Simulation summary

Si diffusion along the Σ9 (114)[1-10] symmetric tilt grain boundary in bcc Mo / PBEsol (remark: the same calculation in r2SCAN missed its lab check) / segregation energy, E_seg, with respect to the most stable bulk site in Mo (negative for attraction): -1.20 eV
H diffusion along the coincidence interface of Mo(110) with N-terminated wurtzite AlN(000-1), matched at 6:5 surface cells, rotated by 19.5°, AlN strained by 1.4% and -0.6% / RPBE (remark: the same calculation in r2SCAN missed its lab check; an idealized interface) / segregation energy, E_seg, with respect to the most stable bulk site in Mo (negative for attraction): -0.52 eV